First-principles data

PtRh9Cr2 (space group #2) by r2SCAN meta-GGA → unsigned on-site spin magnetic moment (Cr, w/ SOC) 2.68 Bohr magnetons
PuU3Cs2O12 (space group #166) by r2SCAN meta-GGA → unsigned on-site spin magnetic moment (Pu, w/ SOC) 3.32 Bohr magnetons, total spin magnetization with SOC 3.80 μB per formula unit
AuPt4Pd4 (space group #139) by r2SCAN meta-GGA → unsigned on-site spin magnetic moment (Pd, w/ SOC) 0.00 Bohr magnetons, unsigned on-site spin magnetic moment (Pt, w/ SOC) 0.00 Bohr magnetons, total spin magnetization with SOC 0.00 μB per formula unit
WLaSrBaO6 (space group #2) by r2SCAN+U → unsigned on-site spin magnetic moment (W, w/ SOC) 0.42 Bohr magnetons, total spin magnetization with SOC 0.97 μB per formula unit